Calculated properties

[PBE0-D3(BJ) on r2SCAN+rVV10 geometries] a-ZrO₂, reaction Zr-O + H2 → Zr-H + H-O of one molecule with one Zr-O bond, single site chosen for a low-energy product: bond length 2.16 Å, Zr under attack bound to 6 O, departing O bound to 3 Zr with angles of 101° and 102° to that bond (remark: barely checked against measurements; a learned potential made the glass; other bonds change too; probably about 0.2 eV too low, to judge by coupled cluster on molecules; the search is unsure in glasses with a metal; the attacked bond doesn't fully break): activation barrier (from the molecule's lowest state beside the bond) = 0.03 eV
[HSE06-D3(BJ)//r2SCAN+rVV10] α-cristobalite SiO2(101) with 4.9 single silanols per nm², reaction O-MoCl3(OH)* + H2O → O-MoCl2(OH)2* + HCl (co-reactant's ligand exchange; following O-H* + MoCl5 → O-MoCl4* + HCl and then O-MoCl4* + H2O → O-MoCl3(OH)* + HCl; the grafted Mo is bonded to one O of the surface), 1.63 nm² cell (remark: r2SCAN+rVV10 missed its lab check on barriers): activation barrier (from the adsorbed state) = 0.95 eV, transition-state energy (relative to the separated reactants) = -0.03 eV, reverse barrier (from the adsorbed products) = 0.24 eV, overall barrier (largest rise from any state to a later one, desorption included) = 1.26 eV
[r2SCAN+rVV10] unpassivated, adsorbate-free Si(001) surface, 2×1, reaction Te (adatom) + Si (top layer) → Te (top layer) + Si (adatom) (an adatom's exchange into the top layer), A = 2.36 nm² per surface cell (remark: not checked against measurements; a structure isn't fully relaxed): activation barrier = 1.96 eV, reverse barrier = 1.12 eV
[rev-vdW-DF2//r2SCAN+rVV10] clean InP(001)-2×4 with mixed dimers, reaction H2O(g) → OH* + H* (dissociative adsorption; OH goes to the In atom and H to the P atom) at the two atoms of one dimer (bare In and bare P), 2.77 nm² cell (remark: r2SCAN+rVV10 missed its lab check on barriers): activation barrier (from the adsorbed state) = 0.88 eV, transition-state energy (relative to the separated reactants) = 0.38 eV, reverse barrier = 0.72 eV
[HSE06-D3(BJ)//r2SCAN+rVV10] clean AlN(0001) slab with Al adatoms in 2×2 periodicity, reaction H2O(g) → OH* + H* (dissociative adsorption; OH goes to the Al rest atom and H to the Al adatom) at an adatom and the nearest rest atom (bare Al and bare Al), in-plane supercell area of 1.00 nm² (remark: r2SCAN+rVV10 missed its lab check on barriers): activation barrier (from the adsorbed state) = 0.42 eV, transition-state energy (relative to the separated reactants) = -1.41 eV, reverse barrier = 1.25 eV
[rev-vdW-DF2//r2SCAN+rVV10] (0001)-oriented Ru with a (2×2) superstructure of hcp-bound O (one O per four surface Ru atoms), reaction SiMe3(NMe2) → SiMe3* + NMe2* (SiMe3(NMe2) = (dimethylamino)trimethylsilane), A = 1.01 nm² per cell (remark: r2SCAN+rVV10 missed its lab check on barriers; a higher saddle may lie on the way): activation barrier (from the adsorbed state) = 0.65 eV, transition-state energy (relative to the separated reactants) = -0.25 eV
[RPBE//r2SCAN+rVV10] Br-covered Mo(110) (0.9 Br atoms per nm² on the terrace), etch step *Mo + *Br → MoBr(g) (the Mo is an adatom, and takes Br from the terrace), surface area of 1.12 nm² per cell (remark: not checked against measurements; a higher saddle may lie on the way; a lower path may exist): activation barrier = 0.49 eV, reverse barrier (from the adsorbed products) = 0.03 eV
[HSE06-D3(BJ)//r2SCAN+rVV10] β-Si3N4(0001) with 6.0 OH and 6.0 NH per nm², carrying the product of Mo(CO)6 → Mo(CO)5* + CO, reaction Mo(CO)5* + H2 → Mo(CO)4(H2)* + CO, A = 1.50 nm² per cell (remark: not checked against measurements; the ligand could probably leave far faster unaided; the slab has a lower form): activation barrier (from the adsorbed state) = 1.19 eV, transition-state energy (relative to the separated reactants) = 1.09 eV
[ωB97M-V//r2SCAN+rVV10] Si(100)-2×1:H, with a single H on every dimer atom, reaction SiHCl3 → SiHCl2* + Cl* (opening one of the surface's Si-Si bonds), A = 1.18 nm² per cell (remark: r2SCAN+rVV10 missed its lab check on barriers; a lower path may exist): activation barrier (from the adsorbed state) = 2.56 eV, transition-state energy (relative to the separated reactants) = 2.17 eV
[HSE06-D3(BJ)//r2SCAN+rVV10] fluorinated α-Al2O3(0001), with 15.3 bridging F per nm², etch step *AlF3 + *O + HF(g) + H2O(g) → *AlF3-F + *O-H + H2O(g) (HF splitting its H-F bond over AlF3 and O, with H2O as the proton's relay), 1.37 nm² cell (remark: not checked against measurements; a lower path may exist; a surface atom is also pulled from its site): activation barrier (from the adsorbed state) = 3.26 eV, transition-state energy (relative to the separated reactants) = 2.59 eV, reverse barrier (from the adsorbed products) = 3.00 eV
[rev-vdW-DF2//r2SCAN+rVV10] hydroxylated bixbyite In₂O₃(111) with 3.4 bridging OH/nm², reaction O-H* + Sn(NMe2)4 → O-Sn(NMe2)3* + HNMe2 (first ligand exchange), A = 1.78 nm² per surface cell (remark: r2SCAN+rVV10 missed its lab check on barriers; a barrierless path may exist): activation barrier (from the adsorbed state) = 0.14 eV, transition-state energy (relative to the separated reactants) = -1.30 eV, reverse barrier (from the adsorbed products) = 0.59 eV, overall barrier (largest rise from any state to a later one, desorption included) = 0.27 eV
[RPBE//r2SCAN+rVV10] amorphous InGaZnO₄ with 6.9 OH groups per square nanometer, reaction O-SiH3* + H2O → O-SiH2(OH)* + H2 (co-reactant's ligand exchange; following O-H* + SiH3(NiPr2) → O-SiH3* + HNiPr2; the grafted Si is bonded to one O of the surface), A = 1.16 nm² per surface cell (remark: r2SCAN+rVV10 missed its lab check on barriers; a higher saddle may lie on the way; one patch of a glass that a learned potential made; the barrier may be largely the molecule's release from another site): activation barrier (from the adsorbed state) = 1.19 eV, transition-state energy (relative to the separated reactants) = 0.99 eV, reverse barrier (from the adsorbed products) = 1.20 eV
[ωB97M-V//r2SCAN+rVV10 with a CCSD(T) cluster correction] Si(001)-2x1:H containing one C atom in the subsurface position right below the reaction site, reaction SiH4(g) + H* → SiH3* + H2(g) (exchange with a surface group; the molecule's Si atom gives one of its own H atoms to the leaving group, and takes the surface's) at a surface Si atom, A = 2.36 nm² per surface cell (remark: not checked against measurements): activation barrier (from the adsorbed state) = 2.59 eV, transition-state energy (relative to the separated reactants) = 2.32 eV, reverse barrier (from the adsorbed products) = 2.48 eV, overall barrier (largest rise from any state to a later one, desorption included) = 2.59 eV
[r2SCAN+rVV10] clean (110) surface of tungsten, reaction C2H5O* → C2H4 + OH* at a full inhibitor layer of ethanol (bound by EtOH → C2H5O* + ½ H2; 6.7 per nm²), A = 1.48 nm² per cell (remark: this method missed its lab check on layers' densities and losses): activation barrier = 1.06 eV, largest barrier from a minimum on the path itself = 1.75 eV, reaction energy (to the adsorbed products) = 0.17 eV, reaction energy (to the separated products) = 0.83 eV, desorption energy of the gaseous product = 0.66 eV
[rev-vdW-DF2//r2SCAN+rVV10] Si0.5Ge0.5(100)-(2×1), with one H on each dimer atom, etch step (*Ge)Ge(OH)3 + H2O(g) + H2O(g) → *GeH + Ge(OH)4(g) + H2O(g) (H2O breaking the last Ge-Ge back bond, with a second H2O as the proton's relay; once the site has reacted with 2 H2O), 1.22 nm² cell (remark: r2SCAN+rVV10 missed its lab check on barriers; a higher saddle may lie on the way; a lower path may exist; one random arrangement of the alloy): activation barrier (from the adsorbed state) = 1.70 eV, transition-state energy (relative to the separated reactants) = 0.73 eV, reverse barrier (from the adsorbed products) = 1.23 eV
[HSE06-D3(BJ)//r2SCAN+rVV10] hydroxylated monoclinic HfO2(-111), with 2.3 terminal OH and 2.3 bridging OH per nm², reaction O-H* + Ru(EtCp)(dmpd) → O-Ru(EtCp)* + Hdmpd (first ligand exchange; dmpd = 2,4-dimethylpentadienyl), 1.31 nm² cell (remark: r2SCAN+rVV10 missed its lab check on barriers; the saddle may be that of another motion): activation barrier (from the adsorbed state) = 1.34 eV, transition-state energy (relative to the separated reactants) = 0.04 eV, reverse barrier (from the adsorbed products) = 0.56 eV, overall barrier (largest rise from any state to a later one, desorption included) = 2.43 eV